A (111) film of Sr2Rh (about 8 Å thick, with Ca for the outermost Sr) was studied in MS-B86bl, where its work function equals 2.46 eV.

Within HSE06, a neutral vanadium vacancy (site 1 of 4) in ZrTa₃V₈ (No. 156) (36-atom supercell, referenced to the pure elements) (remark: doubtful: it includes the strain energy of another functional's geometry) is found to have a defect formation energy of 2.78 eV.

A neutral gallium vacancy in Sc₄NiCu₂Ga (No. 166) (32-atom supercell, referenced to the pure elements) was studied in PBEsol, where its defect formation energy equals 2.04 eV.

The (101) surface of In₂AsSb (No. 129) (film thickness 8.5 Å) was studied in TASK (remark: doubtful), where its work function equals 3.87 eV.

Within PET-MAD-S 1.6+D3(BJ) (machine-learned potential), the (110) surface of RbK2H2F (I4/mmm) (11.2 Å film) is found to have a surface energy of 0.25 J/m2.

The (110) surface of VW₈ (No. 139) (film thickness 13.3 Å) was studied in HSEsol, where its work function equals 4.97 eV.

Ti₄CoNi₃Si₄ (No. 6) was studied in PET-OMat-S (machine-learned potential), where its shear modulus (Hill average) equals 88.80 GPa, its Young's modulus (Hill average) equals 226.4 GPa, its highest zone-centre vibration of the computed cell equals 421.6 cm⁻¹, its energy of mixing from TiCoSi and TiNiSi in the Pnma structure equals 2.662 meV/atom, its Poisson's ratio (Hill average) equals 0.275 and its longitudinal speed of sound in a polycrystal equals 7.103 km/s.

Within HSE06, a thin (110)-oriented layer of FeP₄ (approximately 9 Å thick, with As on the outermost P sites) is found to have a theoretical band gap of 1.55 eV.